First-principles data

formula & space group & theory & result \\
\hline
orthorhombic TaMnRuPt & Pmmm & DFT (r2SCAN) & Mn–Pt nearest-neighbor distance 2.68 angstrom; Ta–Ru nearest-neighbor distance 2.68 angstrom \\
monoclinic AgMnBr3 (silver manganese bromide) & No. 12 & r2SCAN+U+rVV10 & Ag–Br nearest-neighbor distance 2.61 angstrom; Mn–Br nearest-neighbor distance 2.68 angstrom \\
tetragonal Nb$_6$FePd & I4/mmm & DFT (r2SCAN) & Nb–Fe nearest-neighbor distance 2.79 angstrom; nearest-neighbour Nb–Nb distance 2.79 angstrom; Nb–Pd nearest-neighbor distance 2.79 angstrom \\
trigonal InGaZrBr$_6$ & P-31c & r2SCAN+rVV10 & Zr–Br nearest-neighbor distance 2.64 angstrom; Ga–Br nearest-neighbor distance 3.01 angstrom; In–Br nearest-neighbor distance 3.21 angstrom \\
monoclinic Ag$_3$AuZn$_6$ & P2$_1$/m & DFT (r2SCAN) & Ag–Zn nearest-neighbor distance 2.70 angstrom; Au–Zn nearest-neighbor distance 2.70 angstrom; nearest-neighbour Zn–Zn distance 2.72 angstrom \\
monoclinic RaMn(PO$_4$)$_2$ & C2/m & r2SCAN+U & P–O nearest-neighbor distance 1.52 angstrom; Mn–O nearest-neighbor distance 1.85 angstrom; Ra–O nearest-neighbor distance 2.85 angstrom \\
monoclinic Y$_3$PO$_3$ & C2/m & DFT (r2SCAN) & Y–O nearest-neighbor distance 2.16 angstrom; Y–P nearest-neighbor distance 2.98 angstrom \\
orthorhombic La$_2$Ag$_3$ & Fdd2 & DFT (r2SCAN) & nearest-neighbour Ag–Ag distance 2.82 angstrom; La–Ag nearest-neighbor distance 3.13 angstrom \\